rev-vdW-DF2//r²SCAN+rVV10 gives the reaction Sr* + F* + HCOOH(g) → Sr(HCOO)* + HF(g) at a top Sr atom (originally bonded to 7 F) on SrF2(111) (1.29 nm² cell) (remark: not checked against measurements) an energy change on ligand uptake of 0.22 eV.

r²SCAN+rVV10 predicts that the band of the Al-O stretch of OH bonded to two Al (one mode per cell) at the reacting site after the step O-SiMe3* + AlMe3 → O-AlMe2* + SiMe4 (earlier: SiMe3(NMe2) binds at O-H and loses NMe2 as HNMe2) on hydroxylated alpha-Al₂O₃ (0001) carrying 15.3 × 10¹⁴ bridging OH/cm² (1.4 nm² per periodic cell) (remark: such values missed their lab check in r2SCAN+rVV10; the product may have lower forms; less sure, as it couples to atoms that were held) has a harmonic wavenumber of 681 cm^-1.

PBE0-D3(BJ)/SMD//B3LYP-D4 predicts that the aqueous cleavage of the Si-O bond of SiF-O at a corner of the prism Si6O9, on the edge between its two triangles, whose other corners bear H (a cluster model of SiO2) by F⁻ (3 additional explicit water molecules, 1 M etchant, associative mechanism) (remark: this method missed its lab check; the change with temperature is unreliable) has a log10 of the pseudo-first-order Eyring rate constant per bond in s⁻¹ at 80 °C and 1 mol/L etchant of 2.7.

HSE06 on r²SCAN geometries gives an O atom (bonded to 3 In and 1 Zn at 2.01 to 2.24 Å) in amorphous mixed oxide of indium, gallium and zinc in the atomic proportions 2:1:2 (melt-quench model no. 6, without defects) (remark: such values missed their lab check; a learned potential made the glass; the sign means little, as η is near 1) a C_Q(¹⁷O) of -2.50 MHz.

DD-PBE0 on HSE06 geometries gives a defect pair of Ge replacing Zr and the O vacancy in monoclinic zirconium(IV) oxide (P2₁/c) (charge +1, spin 1/2, on the O site with 3 Zr at a mean 2.09 Å, about C1 symmetry, nucleus: O with 3 Zr at 2.10 to 2.20 Å, 2.45 Å from the atom with the most spin) (remark: this charge is never the stable one; the sign means little, as η is near 1) a ¹⁷O NQCC of 0.27 MHz.

HSE06-D3(BJ)//r²SCAN+rVV10 gives the ligand transfer F* + AlCl2(CH3) → Cl* + AlFCl(CH3), which hands Cl to a top Hf atom (originally bonded to 5 F and 3 O) on F-terminated m-HfO₂(-111) (18.3 F nm⁻²) (1.31 nm² slab cell) (remark: not checked against measurements; the starting site has a lower form; the surface is metastable, as it has a lower form) an energy of adsorption before the reaction step (negative if bound) of -1.54 eV and a reaction energy with the surface in its lowest-energy configuration found, separated reactants to separated products of 0.11 eV.

HSE06 (relaxed in HSE06) gives an O vacancy holding one H in amorphous In-Hf oxide (In:Hf = 5:1) (mean over sites) (remark: a learned potential made the glass; not checked against measurements; in r2SCAN it would probably ionise first at some sites) an easiest single-hop barrier for conversion of metal-bound hydrogen to hydroxyl, charge state +1 of 1.23 eV.

PBE0-D3(BJ)/SMD//B3LYP-D4 predicts that the aqueous cleavage of the Ge-Ge bond of GeH2(GeH3)-GeH3 (a cluster model of germanium) by F⁻ (2 further explicit waters, etchant at 1 mol/L, an alternative to the lowest path found, direct path with no adduct) (remark: this method missed its lab check; rough, as a constrained structure stands in for a saddle; ωB97M-V's barriers for Ge and SiGe are far above those from measured etch rates) has a ΔG‡ at 25 °C (maximum rise in G from the reactants or any prior minimum) of 147.8 kJ/mol.